Simulation summary

## hydroxylated α-Al2O3 (0001) facet with bridge-bonded OH at a surface concentration of 15.3/nm², O atom (in C4H10AlO4; bonded to C and O; accepting an H bond from O) of the adsorbed product of the step O-AlMe(OiPr)* + O3 → O-Al(OiPr)(OOOMe)* (earlier: AlMe2(OiPr) monomer binds at O-H and loses Me as CH4), θ = 0.73 nm⁻²
r2SCAN on r2SCAN+rVV10 geometries results
remark: the product may have lower forms
ground-state partial charge on O from Bader analysis: -0.64 e

## monoclinic HfO2 (P21/c), Ti on Hf's site next to interstitial N, charge +3, atom: O with 1 N at 1.44 Å and 3 Hf at 2.32 to 2.34 Å, 1.4 Å from the defect
r²SCAN results
ground-state q_Bader(O): -0.88 e
defect-induced change in the Bader charge on oxygen: 0.47 e

## hydroxylated (001) surface of monoclinic ZrO2 with 7.5 bridging OH groups per nm², surface O atom (bonded to 2 Zr, and to Al of the adsorbate; 0.7 Å below the adsorbate-free surface's top heavy atom) beside the adsorbed product of the step O-H* + AlMe2(OiPr) → O-AlMe(OiPr)* + CH4, θ = 0.93 nm⁻²
r2SCAN on r2SCAN+rVV10 geometries results
remark: the product may have lower forms
ground-state partial charge on O from Bader analysis: -1.43 e
Bader charge on O in the core-hole state, including the charge of the hole: -0.85 e

## hydroxyl-covered hexagonal La2O3(0001) bearing 10.0 OH groups per square nanometer, surface O atom (bonded to 3 La, and to Hf of the adsorbate; 0.3 Å below the adsorbate-free surface's top heavy atom) beside the adsorbed product of the step O-Hf(NEtMe)3* + H2O → O-Hf(NEtMe)2(OH)* + HNEtMe (earlier: Hf(NEtMe)4 binds at O-H and loses NEtMe as HNEtMe), θ = 0.83 nm⁻²
r2SCAN on r2SCAN+rVV10 geometries results
remark: one of several forms of this termination; the surface is metastable, as it has a lower form; the product may have lower forms
ground-state partial charge on O from Bader analysis: -1.31 e

## SiO2(101) (α-cristobalite, single SiOH: 4.9 nm⁻²), surface O atom (bonded to Si, and to Mn of the adsorbate; accepting an H bond from O; 0.4 Å below the adsorbate-free surface's top heavy atom) beside the adsorbed product of the step O-H* + MnCp2 → O-Mn(C5H5)* + CpH, θ = 0.61 nm⁻²
r2SCAN on r2SCAN+rVV10 geometries results
remark: the product may have lower forms
ground-state partial charge on O from Bader analysis: -1.52 e
Bader charge on O in the core-hole state, including the charge of the hole: -0.87 e